Simulation summary

We ran r²SCAN on Ga3PAs2 (space group I-4m2) (+1.2% biaxial strain in the (001) plane) and found that its strain-induced change in total energy is 2.379 meV atom⁻¹ and its ⟨σ∥⟩ (tension positive) is 1.530 GPa.

We ran r²SCAN+D3(BJ) on SrLu2S2H4 (space group I4/mmm) (+1% uniaxial strain along [100], other dimensions held) and found that its strain-induced change in total energy is 0.751 meV atom⁻¹ and its uniaxial tensile stress (negative in compression) is 1.660 GPa.

We ran MACE-MPA-0 (machine-learned potential) on wurtzite cadmium(II) sulfide (space group P6_3mc) (-1% uniaxial strain along [0001]) and found that its strain-induced change in total energy is 0.544 meV atom⁻¹ and its uniaxial tensile stress (negative in compression) is -0.651 GPa.

We ran GGA-PBEsol on CdZn4SeTe4 (space group R3m) (-2.4% biaxial strain in the (10-10) plane) and found that its strain-induced change in total energy is 9.088 meV atom⁻¹ and its ⟨σ∥⟩ (tension positive) is -2.206 GPa.

When K2CdSnS4 (space group I-42m) (+0.5% biaxial strain in the (110) plane) is calculated with DFT-LDA, the strain-induced change in total energy is 0.265 meV atom⁻¹ and the ⟨σ∥⟩ (tension positive) is 0.358 GPa.

We ran PET-OMAD-S (machine-learned potential) on Pt2AgAu5 (space group I4/mmm) (-3% uniaxial strain along [110]) and found that its strain-induced change in total energy is 2.399 meV atom⁻¹ and its uniaxial tensile stress (negative in compression) is -1.569 GPa.

When K2Ba2BiSb (space group P-4m2) (-2.25% biaxial strain in the (100) plane, other dimensions held) is calculated with r²SCAN, the strain-induced change in total energy is 7.182 meV atom⁻¹ and the ⟨σ∥⟩ (tension positive) is -1.119 GPa.

We ran GGA-PBEsol on Cs2ThBr5I (space group I4mm) (+1.6% uniaxial strain along [100], other dimensions held) and found that its strain-induced change in total energy is 0.499 meV atom⁻¹ and its uniaxial tensile stress (negative in compression) is 0.239 GPa.

When Ba2CuO2F (space group R-3m) (-1% biaxial strain in the (0001) plane) is calculated with GGA-PBEsol, the strain-induced change in total energy is 1.032 meV atom⁻¹ and the ⟨σ∥⟩ (tension positive) is -0.791 GPa.

When BaSi6N8O (space group Imm2) (-2.4% biaxial strain in the (001) plane) is calculated with r²SCAN+rVV10+SOC, the strain-induced change in total energy is 19.71 meV atom⁻¹ and the ⟨σ∥⟩ (tension positive) is -11.39 GPa.

We ran rVV10 on SnPt2S4Se2 (space group P3m1) (-3% uniaxial strain along [1-100]) and found that its strain-induced change in total energy is 7.514 meV atom⁻¹ and its uniaxial tensile stress (negative in compression) is -3.675 GPa.

We ran GGA-PBEsol on TiPdGe (space group F-43m) (+1.5% biaxial strain in the (110) plane, other dimensions held) and found that its strain-induced change in total energy is 7.793 meV atom⁻¹ and its ⟨σ∥⟩ (tension positive) is 4.763 GPa.

We ran WC on ordered Cd0.75Zn0.25O (space group P-43m) (+1% biaxial strain in the (110) plane) and found that its strain-induced change in total energy is 1.216 meV atom⁻¹ and its ⟨σ∥⟩ (tension positive) is 1.350 GPa.

When 2H-WS2 (space group P63/mmc) (+3% uniaxial strain along [11-20], other dimensions held) is calculated with GFN1-xTB (tight binding) (remark: doubtful: it relaxed to a cell whose proportions differ from the given one's by over 8%), the strain-induced change in total energy is 9.035 meV atom⁻¹ and the uniaxial tensile stress (negative in compression) is 5.418 GPa.

When Ta2O5 (space group Cmmm) (+2% biaxial strain in the (001) plane, other dimensions held) is calculated with PET-OMAD-S (machine-learned potential), the strain-induced change in total energy is 18.43 meV atom⁻¹ and the ⟨σ∥⟩ (tension positive) is 10.20 GPa.

We ran r²SCAN+rVV10 on Pb3Zn2Se5 (space group R3m) (+2% biaxial strain in the (0001) plane) and found that its strain-induced change in total energy is 5.168 meV atom⁻¹ and its ⟨σ∥⟩ (tension positive) is 1.496 GPa.

We ran r²SCAN-L on pyrite-type GeN2 (space group Pa-3) (+0.5% biaxial strain in the (001) plane) and found that its strain-induced change in total energy is 0.478 meV atom⁻¹ and its ⟨σ∥⟩ (tension positive) is 2.714 GPa.

We ran r²SCAN on InGa2P2As (space group I-4m2) (+2.4% biaxial strain in the (001) plane) and found that its strain-induced change in total energy is 9.078 meV atom⁻¹ and its ⟨σ∥⟩ (tension positive) is 2.633 GPa.

We ran Vashishta (force field) on coesite (silicon dioxide) (-1% biaxial strain in the (010) plane) and found that its strain-induced change in total energy is 0.773 meV atom⁻¹ and its ⟨σ∥⟩ (tension positive) is -1.066 GPa.

We ran GGA-PBEsol on ordered In0.5Al0.5N (space group R3m) (-1.5% biaxial strain in the (10-10) plane) and found that its strain-induced change in total energy is 5.987 meV atom⁻¹ and its ⟨σ∥⟩ (tension positive) is -4.813 GPa.

When ordered In0.5Ga0.5N (space group R3m) (+2% biaxial strain in the (0001) plane, other dimensions held) is calculated with PET-OMAD-S (machine-learned potential), the strain-induced change in total energy is 10.92 meV atom⁻¹ and the ⟨σ∥⟩ (tension positive) is 6.261 GPa.

We ran GGA-PBEsol on InGaAsSb (space group Pmm2) (-4.5% uniaxial strain along [100]) and found that its strain-induced change in total energy is 12.51 meV atom⁻¹ and its uniaxial tensile stress (negative in compression) is -3.189 GPa.

We ran CHGNet 0.3.0+D3(BJ) (machine-learned potential) on 1T-tin(IV) sulfide (+0.8% biaxial strain in the (10-10) plane) and found that its strain-induced change in total energy is 0.459 meV atom⁻¹ and its ⟨σ∥⟩ (tension positive) is 0.415 GPa.

When YAgSe2 (space group C2/m) (-0.5% biaxial strain in the (010) plane) is calculated with DFT-LDA, the strain-induced change in total energy is 0.335 meV atom⁻¹ and the ⟨σ∥⟩ (tension positive) is -0.460 GPa.